Calculated properties

A Li atom occupying a Zn lattice site adjacent to an Ag atom occupying a Zn lattice site (Li_Zn–Ag_Zn) in wurtzite ZnO (charge -1, spin 1/2, about Cs symmetry, nucleus: O with 3 Zn at 1.94 to 1.95 Å and 1 Ag at 2.31 Å, 2.31 Å from the atom with the most spin, mean of 2 alike) was studied in PBEsol on HSE06 geometries (remark: the sign means little, as η is near 1), where its ¹⁷O quadrupolar coupling constant C_Q equals 1.10 MHz.

Within r²SCAN on HSE06 geometries, a Sc atom occupying a Ti lattice site adjacent to a Na atom occupying a Sr lattice site (Sc_Ti–Na_Sr) in tetragonal SrTiO₃ in I4/mcm (charge -1, spin 1/2, about C1 symmetry, nucleus: O with 2 Ti at 1.92 to 2.01 Å and 2 Sr at 2.65 to 2.71 Å, 2.7 Å from the atom with the most spin) (remark: this charge is never the stable one; some of the distortion may be the host's own) is found to have a ¹⁷O quadrupolar coupling constant C_Q of -1.36 MHz and a N↑ − N↓ in the atom's Voronoi cell of 0.049 electrons.

Within r²SCAN on HSE06 geometries, an Y atom occupying a Hf lattice site adjacent to a Si antisite on the Hf site (Y_Hf–Si_Hf) in zircon-type HfSiO₄ (charge -2, spin 1/2, about C1 symmetry, nucleus: O with 1 Si at 1.60 Å and 1 Hf at 2.13 Å, 2.48 Å from the atom with the most spin) is found to have a ¹⁷O quadrupolar coupling constant C_Q of -2.42 MHz and a N↑ − N↓ in the atom's Voronoi cell of 0.055 electrons.

A Cl atom occupying an O lattice site adjacent to a C atom occupying an O lattice site (Cl_O–C_O) in monoclinic ZrO₂ in P2₁/c (charge -2, spin 1/2, on the O site with 4 Zr at a mean 2.21 Å and the O site with 3 Zr at a mean 2.09 Å, about C1 symmetry, nucleus: O with 4 Zr at 2.15 to 2.28 Å, 3.75 Å from the atom with the most spin) was studied in DFT-HSE06 (remark: the sign means little, as η is near 1), where its ¹⁷O quadrupolar coupling constant C_Q equals -0.47 MHz and its η equals 0.98.

A Zr atom occupying a Ga lattice site adjacent to a Zn atom occupying a Ga lattice site (Zr_Ga–Zn_Ga) in monoclinic Ga₂O₃ (charge +1, spin 1/2, on the Ga site with 4 O at a mean 1.84 Å and the Ga site with 6 O at a mean 2.00 Å, about C1 symmetry, nucleus: O with 2 Ga at 1.90 to 2.02 Å and 1 Zn at 1.98 Å, with the most spin) was studied in r²SCAN on HSE06 geometries, where its ¹⁷O quadrupolar coupling constant C_Q equals -7.18 MHz and its N↑ − N↓ in the atom's Voronoi cell equals 0.603 electrons.

Within DD-PBE0 on HSE06 geometries, Si on Hf's site next to interstitial H in HfZrO4 in Pc (polar orthorhombic phase, Hf and Zr in alternate (001) planes, charge 0, spin 1/2, about C1 symmetry, nucleus: O with 1 Si at 1.64 Å, 1 Hf at 2.21 Å and 1 Zr at 2.22 Å, 1.64 Å from the atom with the most spin) (remark: this charge is never the stable one; the sign means little, as η is near 1) is found to have a ¹⁷O quadrupolar coupling constant C_Q of -2.91 MHz.

A N atom occupying an O lattice site adjacent to a N atom occupying an O lattice site (N_O–N_O) in rock-salt MgO (charge -1, spin 1/2, about D2h symmetry, nucleus: O with 6 Mg at 2.10 to 2.13 Å, 3.01 Å from the atom with the most spin, mean of 2 alike) was studied in r²SCAN on HSE06 geometries, where its ¹⁷O quadrupolar coupling constant C_Q equals -0.24 MHz and its N↑ − N↓ in the atom's Voronoi cell equals 0.021 electrons.

Within r²SCAN on HSE06 geometries, Sn on Hf's site next to Ti on Hf's site in monoclinic HfO2 in P21/c (charge +1, spin 1/2, about C1 symmetry, nucleus: O with 1 Sn at 2.03 Å and 2 Hf at 2.07 to 2.18 Å, 2.8 Å from the atom with the most spin) is found to have a ¹⁷O quadrupolar coupling constant C_Q of -3.78 MHz and a N↑ − N↓ in the atom's Voronoi cell of 0.039 electrons.

Within DD-PBE0 on HSE06 geometries, a N atom occupying an O lattice site adjacent to a F atom occupying an O lattice site (N_O–F_O) in α-Al₂O₃ in R3̄c (charge -1, spin 1/2, about C1 symmetry, nucleus: O with 4 Al at 1.86 to 1.90 Å, 1.87 Å from the atom with the most spin) (remark: this charge is never the stable one; the sign means little, as η is near 1) is found to have a ¹⁷O quadrupolar coupling constant C_Q of -2.00 MHz.

Within r²SCAN on HSE06 geometries, a H interstitial adjacent to a Mg atom occupying a Ti lattice site (Hᵢ–Mg_Ti) in rutile (TiO₂) (charge 0, spin 1/2, about C1 symmetry, nucleus: O with 3 Ti at 1.93 to 1.99 Å, 2.72 Å from the atom with the most spin) (remark: this charge is never the stable one) is found to have a ¹⁷O quadrupolar coupling constant C_Q of 1.50 MHz and a N↑ − N↓ in the atom's Voronoi cell of 0.040 electrons.

Within r²SCAN on HSE06 geometries, a H interstitial adjacent to a H interstitial (Hᵢ–Hᵢ) in zircon (ZrSiO₄) (charge -1, spin 1/2, about C1 symmetry, nucleus: O with 1 Si at 1.61 Å and 2 Zr at 2.18 to 2.27 Å, 2.27 Å from the atom with the most spin) (remark: this charge is never the stable one) is found to have a ¹⁷O quadrupolar coupling constant C_Q of 3.09 MHz and a N↑ − N↓ in the atom's Voronoi cell of 0.021 electrons.

Al on Si's site next to interstitial Li in alpha-quartz SiO2 in P3221 (charge -1, spin 1/2, about C1 symmetry, nucleus: O with 2 Si at 1.66 to 1.73 Å and 1 Li at 1.83 Å, 1.73 Å from the atom with the most spin) was studied in DD-PBE0 on HSE06 geometries (remark: this charge is never the stable one; the sign means little, as η is near 1), where its ¹⁷O quadrupolar coupling constant C_Q equals 3.08 MHz.

O on N's site next to a vacancy of B in BN in F-43m (charge 0, spin 1, about C3v symmetry, nucleus: O with 3 B at 1.53 Å, part of the defect, 2.8 Å from the atom with the most spin) was studied in r²SCAN on HSE06 geometries, where its ¹⁷O quadrupolar coupling constant C_Q equals 8.12 MHz and its N↑ − N↓ in the atom's Voronoi cell equals 0.003 electrons.

An O vacancy defect adjacent to an Al atom occupying an Y lattice site (Vac_O–Al_Y) in cubic Y₂O₃ (charge -1, spin 1/2, on the Y site with 6 O at a mean 2.28 Å, about C1 symmetry, nucleus: O with 4 Y at 2.24 to 2.34 Å, 6.18 Å from the atom with the most spin) was studied in r²SCAN on HSE06 geometries, where its ¹⁷O quadrupolar coupling constant C_Q equals -0.70 MHz and its N↑ − N↓ in the atom's Voronoi cell equals 0.010 electrons.

Within r²SCAN on HSE06 geometries, F on O's site next to a vacancy of O in hexagonal La2O3 in P-3m1 (charge -3, spin 1, on the O site with 6 La at a mean 2.73 Å and the O site with 4 La at a mean 2.39 Å, about C1 symmetry, nucleus: O with 4 La at 2.30 to 2.46 Å, 2.43 Å from the atom with the most spin) (remark: the ground state is unsure) is found to have a ¹⁷O quadrupolar coupling constant C_Q of -1.16 MHz and a N↑ − N↓ in the atom's Voronoi cell of 0.111 electrons.

A Li atom occupying a Zn lattice site adjacent to a Ga antisite on the Zn site (Li_Zn–Ga_Zn) in monoclinic InGaZnO₄ in P2/m (Ga and Zn ordered in rows, charge +1, spin 1/2, about C1 symmetry, nucleus: O with 1 Ga at 1.92 Å, 1 Li at 2.01 Å and 1 Zn at 2.04 Å, with the most spin) was studied in r²SCAN on HSE06 geometries, where its ¹⁷O quadrupolar coupling constant C_Q equals -11.4 MHz and its N↑ − N↓ in the atom's Voronoi cell equals 0.732 electrons.

Hf on Ge's site next to Si on Ge's site in α-quartz GeO2 in P3121 (charge +1, spin 1/2, about C1 symmetry, nucleus: O with 1 Si at 1.61 Å and 1 Ge at 1.76 Å, 2.57 Å from the atom with the most spin) was studied in r²SCAN on HSE06 geometries (remark: HSE06, which gave the structure, may spread the hole too far), where its ¹⁷O quadrupolar coupling constant C_Q equals -5.45 MHz and its N↑ − N↓ in the atom's Voronoi cell equals 0.050 electrons.

Within r²SCAN on HSE06 geometries, an Al atom occupying a Sn lattice site adjacent to an Al atom occupying a Sn lattice site (Al_Sn–Al_Sn) in rutile SnO₂ in P4₂/mnm (charge -1, spin 1/2, about Cs symmetry, nucleus: O with 2 Al at 2.11 to 2.16 Å and 1 Sn at 2.21 Å, with the most spin) is found to have a ¹⁷O quadrupolar coupling constant C_Q of -11.6 MHz and a N↑ − N↓ in the atom's Voronoi cell of 0.805 electrons.